{"formula": "tetragonal SnAl₂ZnLa", "sg": "I4mm, #107", "xc": "PET-OMAD-S (machine-learned potential)", "cell volume per atom [Å³ per atom]": 21.4}
{"formula": "monoclinic PdY₂Si", "sg": "P2₁/m, #11", "xc": "MACE-MPA-0 (machine-learned potential)", "cell volume per atom [Å³ per atom]": 22.6}
{"formula": "tetragonal NbTaTe", "sg": "P4mm, #99", "xc": "HSE06+D3(BJ)", "compression modulus [GPa]": 110}
{"formula": "NbWGe2Si2", "sg": "C2/m", "case": "+0.8% biaxial strain in the (001) plane", "xc": "PET-MAD-S 1.6 (machine-learned potential)", "cell volume per atom [Å³ per atom]": 14.9}